Calculated properties

We ran GGA-PBEsol on a substitutional iron impurity at the chromium site in chromium(III) nitride (CrN) [I4/m, tetragonal] (1 out of 12) and found that its substitution energy is 0.77 eV. When a substitutional osmium impurity at the iron site in ScCoFeSi$_{2}$ [I-4m2, tetragonal] (1 out of 5) is calculated with DFT-LDA (remark: doubtful: it includes the strain energy of another functional's geometry), the substitution energy is 0.52 eV. We ran rev-vdW-DF2 on a substitutional titanium impurity at the niobium site in NbPt$_{6}$In [P4/mmm, tetragonal] (1 out of 4) (remark: doubtful: it includes the strain energy of another functional's geometry) and found that its substitution energy is -0.94 eV. We ran HSE06 hybrid DFT on Au substituting for Pt in SrMgHfPt2 [I-4m2] (1 in 10) and found that its substitution energy is 1.24 eV. When a substitutional tellurium impurity at the sulfur site in K$_{2}$Na$_{2}$SSe [P4mm, tetragonal] (1 out of 4) is calculated with SOGGA, the substitution energy is 0.46 eV. We ran HSE06 hybrid DFT on a substitutional iron impurity at the gallium site (site 2 of 3) in Ga$_{3}$AlBAs$_{5}$ [Cm, monoclinic] (1 out of 15) (remark: doubtful: it includes the strain energy of another functional's geometry) and found that its substitution energy is 1.37 eV. We ran r2SCAN meta-GGA on a substitutional silver impurity at the strontium site in strontium metavanadate (SrV$_{2}$O$_{6}$) [C2/m, monoclinic] (1 out of 6) and found that its substitution energy is 7.39 eV. We ran r2SCAN+SOC on Ga substituting for Al in TiMo5Al2 [R-3m] (1 in 8) and found that its substitution energy is 0.25 eV. When a substitutional palladium impurity at the nickel site (12-fold site) in Ti$_{5}$Ni$_{7}$ [P-3m1, trigonal] (1 out of 21) is calculated with r2SCAN meta-GGA, the substitution energy is 0.07 eV. When a substitutional iron impurity at the magnesium site in gamma-magnesium orthogermanate (1 out of 16) is calculated with GGA-PBEsol, the substitution energy is 4.01 eV. When a substitutional gallium impurity at the silicon site (next to 1 Si, 5 Ti and 3 Zr) in Zr$_{2}$Ti$_{3}$Si$_{4}$ [P2$_{1}$/c, monoclinic] (1 out of 16) is calculated with SevenNet-0 (machine-learned potential), the substitution energy is 0.86 eV. When a substitutional indium impurity at the zinc site in CaZnHf$_{2}$N$_{4}$ [Cmcm, orthorhombic] (1 out of 4) is calculated with r2SCAN meta-GGA, the substitution energy is 2.64 eV. We ran GGA-PBEsol on a substitutional phosphorus impurity at the oxygen site in CaOF [C2/m, monoclinic] (1 out of 8) and found that its substitution energy is 3.63 eV. When a substitutional titanium impurity at the zinc site in stannite Cu$_{2}$ZnSiTe$_{4}$ [I-42m, tetragonal] (1 out of 5) is calculated with MACE-MPA-0+D3(BJ) (machine-learned potential), the substitution energy is 0.41 eV. We ran SCAN+rVV10 on a substitutional lead impurity at the antimony site in CoNi$_{2}$Sb [P4/mmm, tetragonal] (1 out of 8) (remark: doubtful: it includes the strain energy of another functional's geometry) and found that its substitution energy is 1.42 eV. When Ge substituting for Nb in Nb3Ir [Pm-3n] (1 in 24) is calculated with r2SCAN meta-GGA, the substitution energy is 0.45 eV.